## anti-La2O3-type Mg₃Sb₂
DD-r2SCANH with spin-orbit coupling results
theoretical band gap: 0.8 eV
observed: band gap 0.82 eV (0 K)

## Ti₂CBi (space group P6₃/mmc, No. 194), (0001)-oriented surface
r²SCAN results
work function φ: 4.9 eV

## intermetallic ThPt₂Zn₄ (space group P4₂/mnm, No. 136), (301)-oriented surface
r²SCAN results
work function φ: 3.7 eV

## Bi₈MnAl₇(BO₃)₁₆ (space group C2, No. 5)
r²SCAN results
remark: the magnetic order is undecided
max. atomic moment: 3.13 μB
saturation magnetisation μ_0M_s: 0.04 T
min(E_non-FM) − E_FM: 0.0 meV per magnetic atom

## SrCo₂V₂O₈ (strontium cobalt vanadate) (space group I4₁/acd, No. 142)
r2SCAN+U results
D_calc: 4.56 g/cc
energy relative to competing phases: -9 meV/atom

## Mg₃Zr₂O₇ (magnesium zirconium oxide) (space group I4/mmm, No. 139)
HSE06 results
theoretical smallest direct gap: 2.53 eV
theoretical E_g (with SOC): 2.02 eV

## YAl31C16Se8S8 (space group P1)
r²SCAN results
average volume per atom: 16 Å³/atom

## orthorhombic beryllium silicon nitride (space group Pna2₁, No. 33), face: (1 2 0)
a search for surface states (r2SCAN) results
theoretical total in-gap energy width of surface states: 3.00 eV
theoretical energy by which filled surface states extend into the bandgap: 1.16 eV
theoretical in-gap extent of unoccupied surface states below the bulk CBM: 1.84 eV

## delafossite CuNbN₂
an optimally tuned hybrid (PBE-based) results
tuned short-range exact-exchange mixing parameter: 20.0 %
⟨r²⟩ − ⟨r⟩² of the Wannier function used for tuning: 1.70 Å²

## cubic Y2O3 (space group Ia-3), neutral O vacancy
r²SCAN results
change in net magnetic moment per vacancy: 0.00 μB

## Zn₇RuO₂(O₂)₇ (space group P1, No. 1)
r²SCAN results
average volume per atom: 10 Å³/atom

## BaCu₄S₄ (barium copper sulfide) (space group P-3m1, No. 164)
r2SCANh results
enthalpy of formation: -0.7 eV atom⁻¹

## intermetallic HfNb₆Mo₂ (space group C2/m, No. 12), (010)-oriented surface
r²SCAN results
remark: on (010), next to Hf and Nb
kinetic barrier to dissociation of surface-bound H₂O with the r2SCAN meta-GGA: 0.17 eV
transition-state energy E_TS for dissociative adsorption of H₂O (r²SCAN): -0.71 eV

## Cu₂SiSe₃ (space group Cc, No. 9)
DD-r2SCANH with spin-orbit coupling results
theoretical band gap: 1.3 eV

## La₂H₄Se (space group R-3m, No. 166)
r²SCAN results
modulus of elasticity in shear: 45 GPa
Young's modulus E: 112 GPa

## Cu₄SiP₈ (space group I4₁/a, No. 88)
PBEsol results
average surface energy of the equilibrium crystal shape: 0.90 J m⁻²
percentage of total facet area from the dominant form in the equilibrium morphology: 36 %
Wulff shape flatness: 1.05
elongation of the equilibrium crystal habit: 1
sphericity (Wulff construction): 0.955
ΔE_f (5 nm particle): -0.058 eV atom⁻¹

## intermetallic Zr₃Sn₂ (space group P4/mbm, No. 127)
r²SCAN results
D_calc: 7.43 g/cc
energy relative to competing phases: 65 meV/atom
atomization energy per atom: 5.29 eV atom⁻¹
N(E_F): 0.79 per eV per atom

## Fe₂NiB (iron nickel boride) (space group I-4, No. 82), (110)-oriented surface
r²SCAN results
surface energy per unit area: 2.4 J m⁻²

## HfTi₃N (hafnium titanium nitride) (space group C2/m, No. 12), (10-1)-oriented surface
r²SCAN results
surface energy per unit area: 2.1 J m⁻²

## Eu₂Zn₂As₃ (europium zinc arsenide) (space group C2/m, No. 12)
r2SCAN+rVV10 results
bulk modulus B: 62 GPa

## Y18Cu6TiSi5S42 (space group R3)
HSEsol results
theoretical E_g (with SOC): 2.50 eV
D_calc: 4.17 g/cc
energy relative to competing phases: 7 meV/atom

## VP₂O₇ (space group C2/c, No. 15)
r2SCAN+U results
modulus of elasticity in shear: 39 GPa
Young's modulus E: 84 GPa

## ZnMnCr4S8 (space group F-43m)
r²SCAN results
magnetization M: 0.5 μ_B/atom

## Mg₂ZnO₃ (magnesium zinc oxide) (space group P-3m1, No. 164)
r2SCAN+rVV10 results
bulk modulus B: 178 GPa

## monoclinic tungstic oxide (space group P2₁/c, No. 14)
r²SCAN results
theoretical smallest direct gap: 2.04 eV
observed: smallest direct gap 3.5 eV (direct optical gap, photoelectrochemical)

## Ra₂NiScPO₃ (space group P4/nmm, No. 129)
r²SCAN results
magnetization M: 0.0 μ_B/atom

## 3C-SiC (space group F-43m), interstitial Ag
the study of a defect (r2SCAN, against HSE06's band edges) results
defect formation energy E_f (E_F at midgap, most favorable chemical potentials): 9.55 eV
formation energy of the interstitial with the Fermi level at midgap, referenced to the pure element: 9.55 eV

## Cu2ZnSiTe4 (space group I-4)
derived from HSE06, and from the study of doping limits (r2SCAN, against HSE06's band edges) results
doping-limit window width: 0.52 eV

## intermetallic Cs₅Bi₄ (space group C2/m, No. 12), (100)-oriented surface
r2SCAN+rVV10 results
surface energy per unit area: 0.2 J m⁻²

## intermetallic Ba₃ZnAl₄ (space group P6₃mc, No. 186)
r²SCAN results
magnetization M: 0.0 μ_B/atom

## CuGe12Si16P3 (space group P1), interstitial H
r²SCAN results
remark: may include the filling of a band
binding energy of a single interstitial H atom: -0.60 eV

## Cd₂ZnS₃ (cadmium zinc sulfide) (space group Imm2, No. 44), arsenic dopant on a sulfur site (As_S)
the study of a defect (r2SCAN, against HSE06's band edges, with one trapped carrier's self-interaction removed) results
defect formation energy E_f (E_F at midgap, most favorable chemical potentials): 1.10 eV